Computed values

At the r2SCAN+U level, nickel sulfate (NiSO4) (Pnma) shows an electron mass (along a) of 5.6 m_e and an electron mass (along c) of 12 m_e.